DFT results

Crystal & Space group & Case & Theory & EA [eV] \\
\hline
orthorhombic TiS2(0 1 0) slab & No. 29 & 11.8 Å film & DFT (r2SCAN) & 5.55 \\
rhombohedral SnSb2Te4 & No. 166 & nanosheet, 2 layers & rev-vdW-DF2 & 4.52 \\